DFT results

Within harmonic free energies on rev-vdW-DF2, the Si-terminated ZrSi2(021) surface with an adsorbed layer of atomic chlorine (lattice constants c < a < b) (cell cross-section 0.92 nm^2) (remark: not checked against measurements; rough, and ignores reactions; a lower bound, as no denser layer was counted) is found to have an equilibrium coverage at 200 °C and 10 Pa Cl2 of 10.9 per nm², an equilibrium coverage at 300 °C and 10 Pa Cl2 of 10.9 per nm² and an equilibrium coverage at 400 °C and 10 Pa Cl2 of 10.9 per nm².